GGA-PBEsol run on ordered MnSi1.5Ge0.5 in Amm2, #38 finished: mean nearest-neighbour (NN) distance of germanium for a coordination number of 10 = 2.524 Å
r2SCAN meta-GGA run on TiTa2Si2Ge4 in C2 finished: mean nearest-neighbour (NN) distance of germanium for a coordination number of 10 = 2.748 Å, mean nearest-neighbour (NN) distance of silicon for a coordination number of 10 = 2.740 Å
r2SCAN meta-GGA run on TiMo2Si5Ge in C2 finished: mean nearest-neighbour (NN) distance of germanium for a coordination number of 10 = 2.657 Å, mean nearest-neighbour (NN) distance of silicon for a coordination number of 10 = 2.645 Å